First-principles data

crystal & symmetry & system & functional & remark & result \\
\hline
Pt8NiPd & P4/m & biaxially strained by +0.8% in the (001) plane & hybrid DFT (HSE06) & doubtful & elastic strain energy 1.615 meV/atom; average in-plane stress (tensile positive) 2.160 GPa \\
NbW4Mo & C2/m & - & PET-OMAD-S (machine-learned potential) & - & cell volume per atom 15.9 Å³ per atom \\
AgCd2AlO4 & I-42m & - & DFT (PBEsol) & - & cell volume per atom 14.2 Å³ per atom \\
AuZn5 & P-62m & - & MS-B86bl & - & cell volume per atom 14.6 Å³ per atom \\
Ag2CuGeS4 & I-4 & - & SevenNet-l3i5 (machine-learned potential) & - & lowest zone-centre optic mode frequency (negative when imaginary) 28.85 cm⁻¹ \\
ordered Sr0.25Ca0.75Te0.25S0.75 & Amm2 & - & DFT (r2SCAN) & - & m_h* (harmonic average over directions) 0.470 m0; frequency of the highest optical mode at Γ in the computed cell 262.4 cm⁻¹; E_mix (ref. SrCa3S4 and SrCa3Te4, both Cmmm) 65.49 meV/atom \\
Cu3AsSe3S & R3m & under an applied pressure of 1 GPa & revTPSS & - & density of states within about 0.2 eV of the Fermi energy 0.369 states/eV per atom \\
V2Ni3 & I4/mmm & in the V2Pd3 lattice & LDA (VWN) & - & density of states within about 0.2 eV of the Fermi energy 1.316 states/eV per atom \\
TaAl & P-6m2 & - & LAK & - & density of states within about 0.2 eV of the Fermi energy 0.383 states/eV per atom; mean Fermi speed 6.650 10⁵ m/s \\
AgAl3As2Se2 & P-4m2 & - & DFT (LDA) & without LO-TO splitting & top zone-centre optical mode 399 cm⁻¹ \\
Ca2AgAuCu2Si4 & C222 & - & rev-vdW-DF2 & - & formation energy from the elements -0.38 eV per atom \\
Sm2O2S & P-3m1 & - & DFT (PBEsol) & without LO-TO splitting & top zone-centre optical mode 407 cm⁻¹ \\
V2Ru3Zn & P4/mmm & - & PET-MAD-S 1.6 (machine-learned potential) & without LO-TO splitting & top zone-centre optical mode 331 cm⁻¹ \\
Hf4MoPd & P4/mmm & - & DFT (PBEsol) & - & c-axis resistivity scaling figure of merit (ρ_0λ) 16.25 10⁻¹⁶ Ω m² \\
La2PtZn & Amm2 & - & hybrid DFT (HSE06) & - & bulk elastic modulus 50 GPa \\
layered LiNbO2 & - & +1% uniaxial strain parallel to [11-20] & DFT (r2SCAN) & - & mean strain normal to the load axis -0.189 % \\